r2SCAN meta-GGA predicts that the P_Mo substitutional defect at the metastable tetragonal MoSi₂(110)∥α-quartz SiO₂(0001) coincidence interface with O-terminated quartz (ground-state solute site, one solute per 1.59 nm² of interface, lattice-matched at 9:7 surface cells with a 19° twist, SiO₂ strained by 4.4% and 4%) (remark: an idealized interface, with no sites tried inside the SiO2; the partner has distorted; the clean interface may be only metastable; the host has moments that may be an artifact) has a nearest Mo neighbor distance of the P solute of 2.52 angstrom, a nearest Si neighbor distance of the P solute of 2.59 angstrom, a nearest O neighbor distance of the P solute of 3.40 angstrom, a Bader charge on the P solute atom of -0.66 e and a Voronoi polyhedral volume of the P solute atom of 16.3 Å3.